{"formula": "Ta2Nb3Mo2", "sg": "R-3m", "xc": "r²SCAN", "average QTAIM atomic volume of Ta [Å3]": 17.4, "average QTAIM atomic volume of Nb [Å3]": 16.2, "average QTAIM atomic volume of Mo [Å3]": 18.7}
{"formula": "CaAg2TiS4", "sg": "I-42m", "xc": "r²SCAN", "Eg (r2SCAN, no SOC) [eV]": 1.57}
{"formula": "Mg2Pd5GeSi2", "sg": "P4/mbm", "xc": "r²SCAN", "R(450 nm) [%]": 47, "R(550 nm) [%]": 61, "R(633 nm) [%]": 62, "R(650 nm) [%]": 64}
{"formula": "Fe2As3P", "sg": "Pm", "xc": "r2SCAN+SOC", "spin-orbit-induced spin splitting in the valence band [meV]": 19, "spin splitting of the conduction band [meV]": 8}
{"formula": "LaMg5P4", "sg": "P-3m1", "xc": "r²SCAN", "shear modulus G [GPa]": 36.7, "Young's modulus E [GPa]": 93.4, "negative ratio of transverse to axial strain": 0.27, "ρ [g cm⁻³]": 3.06, "B [GPa]": 68.7, "A^U": 0.46}
{"formula": "BaRu2BP", "sg": "I4mm", "xc": "r²SCAN", "small-sphere absorption in water over the 400–700 nm range [μm²/μm³]": 15, "small-sphere absorption in water over the 700–1350 nm range [μm²/μm³]": 6.3}
{"formula": "Ni3Mo2O8(SeO3)", "sg": "P-1", "xc": "HSE06", "computed band-gap energy [eV]": 3.5}
{"formula": "Sr2IrSn6", "sg": "Amm2", "xc": "r²SCAN", "average Sr Bader charge [e]": 1.39, "average Ir Bader charge [e]": -1.42, "average Sn Bader charge [e]": -0.23}
{"formula": "CaPd4Sn6", "sg": "I-42m", "xc": "r²SCAN", "absolute value of eQV_zz/h at the palladium nucleus [MHz]": 27.9, "highest pure quadrupole resonance frequency of palladium [MHz]": 8.08}
{"formula": "MnTe", "sg": "Pnma", "xc": "r2SCAN+rVV10", "effective mass of electrons [m0]": 2.60}
{"formula": "beta-TiCl3", "sg": "P63/mcm", "xc": "r2SCAN+U+rVV10 shifted to the HSE06 gap", "computed excess of the optical onset over the energy gap [eV]": 1.48, "direct absorption edge (α = 10 μm⁻¹) [eV]": 4.05, "optical absorption coefficient for vertical transitions at a wavelength of 589 nm [per μm]": 0.00, "ideal solar cell efficiency for a 0.5 μm thick absorber with direct absorption only [%]": 2.0}
{"formula": "SrInBi", "sg": "P3m1", "xc": "r2SCAN+rVV10", "hole eff. mass (ab plane) [m0]": 0.17, "hole effective mass along c [m0]": 0.36}
{"formula": "NbMo3B4", "sg": "Amm2", "xc": "r²SCAN", "volume per atom [A^3/atom]": 11}
{"formula": "Ag3Au4Al2", "sg": "C2/m", "xc": "r²SCAN", "principal component of the electric field gradient at the aluminum site [×10²¹ V/m²]": 2.04, "EFG asymmetry parameter η at the Al site": 0.12, "absolute value of eQV_zz/h at the aluminum nucleus [MHz]": 7.23, "highest pure quadrupole resonance frequency of aluminum [MHz]": 2.16}
{"formula": "NaLiB4O7", "sg": "Fdd2", "xc": "r²SCAN", "E above hull [meV per atom]": 0.0, "cohesive energy [eV atom⁻¹]": 6.21, "ρ [g cm⁻³]": 2.57, "measured": "density 2.563 g/cm³ (calculated from X-ray cell, X-ray diffraction)"}
{"formula": "Ba3Zn2Sb2As2", "sg": "C2/m", "xc": "r2SCAN+rVV10", "computed electronic band gap Eg with SOC included [eV]": 0.00}
{"formula": "Ce2NpO6", "sg": "P-3m1", "xc": "r²SCAN", "μ_0M_s [T]": 0.29}
{"formula": "trimeric TcOF4", "xc": "r2SCAN+rVV10", "average Tc Bader charge [e]": 2.77, "average O Bader charge [e]": -0.50, "average F Bader charge [e]": -0.57}
{"formula": "SrNi4Ga6", "sg": "P-6m2", "xc": "r²SCAN", "imaginary part of the dielectric constant due to interband transitions at 0.5 eV": 71, "imaginary part of the dielectric constant due to interband transitions at 0.75 eV": 77, "imaginary part of the dielectric constant due to interband transitions at 1 eV": 46, "imaginary part of the dielectric constant due to interband transitions at 1.25 eV": 35, "imaginary part of the dielectric constant due to interband transitions at 1.5 eV": 26, "imaginary part of the dielectric constant due to interband transitions at 2 eV": 18}
{"formula": "NaIn2MoF8", "sg": "C2/m", "xc": "r2SCAN+U shifted to the HSE06 gap", "direct absorption edge (α = 1 μm⁻¹) [eV]": 3.42, "computed excess of the optical onset over the energy gap [eV]": 0.05, "direct absorption edge (α = 10 μm⁻¹) [eV]": 4.00, "optical absorption coefficient for vertical transitions at a wavelength of 589 nm [per μm]": 0.00, "ideal solar cell efficiency for a 0.5 μm thick absorber with direct absorption only [%]": 1.5}
{"formula": "Ti6IrC4", "sg": "Cmcm", "xc": "r²SCAN", "average QTAIM atomic volume of Ti [Å3]": 8.9, "average QTAIM atomic volume of Ir [Å3]": 25.4, "average QTAIM atomic volume of C [Å3]": 13.1}
{"formula": "C20H12N4NiS8", "sg": "P-1", "xc": "r2SCAN+rVV10", "n(Ni 3d) per atom summed over filled states": 8.6, "Ni 3d-band center vs. EF (occupied states) [eV]": -2.62, "n(C 2p) per atom summed over filled states": 2.6, "C 2p-band center vs. EF (occupied states) [eV]": -5.83, "n(N 2p) per atom summed over filled states": 3.4, "N 2p-band center vs. EF (occupied states) [eV]": -4.49}
{"formula": "Ag2SnTe2", "sg": "C2/c", "xc": "HSE06", "computed band-gap energy [eV]": 0.6}
{"formula": "EuNi2Ga3", "sg": "Cmcm", "xc": "r²SCAN", "log-log slope of magnetic moment versus volume": 0.06, "B [GPa]": 97.9}
{"formula": "Mn3NiIr4", "sg": "Pmmm", "xc": "r²SCAN", "imaginary part of the dielectric constant due to interband transitions at 3 eV": 26, "imaginary part of the dielectric constant due to interband transitions at 5 eV": 6.7}
{"formula": "La4PTe3", "sg": "I4/mmm", "xc": "r2SCAN+rVV10", "n(La 5d) per atom summed over filled states": 2.1, "n(La 4f) per atom summed over filled states": 0.2, "La 4f-band center vs. EF (occupied states) [eV]": -2.19, "n(P 3p) per atom summed over filled states": 3.8, "P 3p-band center vs. EF (occupied states) [eV]": -2.66, "n(Te 5s) per atom summed over filled states": 1.6}
{"formula": "Cr5Te6Se2", "sg": "C2/m", "xc": "r²SCAN", "minimum Cr–Se interatomic distance [Å]": 2.57, "minimum Cr–Te interatomic distance [Å]": 2.66}
{"formula": "Ca8MgAu2", "sg": "C2/m", "xc": "r²SCAN", "n(Au 5d) per atom summed over filled states": 9.8, "Au 5d-band center vs. EF (occupied states) [eV]": -4.89}
{"formula": "La2HfO5", "sg": "C2/c", "xc": "r²SCAN", "average QTAIM atomic volume of La [Å3]": 19.1, "average QTAIM atomic volume of Hf [Å3]": 10.2, "average QTAIM atomic volume of O [Å3]": 14.7}
{"formula": "CsLa2CuSeS3", "sg": "Cmcm", "xc": "r2SCAN+rVV10", "E above hull [meV per atom]": 6, "cohesive energy [eV atom⁻¹]": 5.09, "ρ [g cm⁻³]": 4.89}
{"formula": "Ca2MgCu3", "sg": "P63/mmc", "xc": "r²SCAN", "small-sphere absorption in water over the 400–700 nm range [μm²/μm³]": 36, "small-sphere absorption in water over the 700–1350 nm range [μm²/μm³]": 2.6}
{"formula": "Fe4Ti2O9", "sg": "P-1", "xc": "r2SCAN+U", "bulk modulus K [GPa]": 192}